Computed values

| Formula | Space group | Theory | Remark | Formation energy from the elements [eV atom⁻¹] |
|---|---|---|---|---|
| Zr8SeS3 | Imm2 | r²SCAN | - | -1.19 |
| cubic Ti3In | Pm-3m, cubic | PBEsol | - | -0.17 |
| trigonal HfMo2SiC4 | P3m1, trigonal | BLYP | doubtful: it includes the strain energy of another functional's geometry | -0.07 |
| triclinic Nb2O2I3Br | P1, triclinic | PBEsol | doubtful: it includes the strain energy of another functional's geometry | -1.54 |
| LaRu2Si2N | I4/mmm | PBEsol | - | -0.95 |
| cubic KAg3ZrSe4 | P-43m, cubic | r²SCAN | - | -0.86 |
| tetragonal Au4Li | I4/mmm, tetragonal | r²SCAN | - | -0.21 |
| Hf2TeSe3 | Cm | rVV10 | - | -1.14 |
| ilmenite-type CaPbO3 | R-3, rhombohedral | r²SCAN+rVV10 | - | -2.02 |
| tetragonal Ga2GeS | I-42d, tetragonal | r²SCAN | - | -0.39 |
| NbPt3 | Pm-3m | WC | - | -0.53 |
| tetragonal Au5In | P4/mmm, tetragonal | r²SCAN+SOC | - | -0.07 |
| cubic BaSrCaFeSe6 | F-43m, cubic | LDA | doubtful: it includes the strain energy of another functional's geometry | -1.02 |
| cubic VFeCoAl | F-43m, cubic | SevenNet-l3i5 (machine-learned potential) | - | -0.45 |
| monoclinic HfTaTiSi6 | P2, monoclinic | PET-OMAD-S (machine-learned potential) | - | -0.60 |
| tetragonal Mo2Ru3Al | P4/mmm, tetragonal | MS2 | - | -0.18 |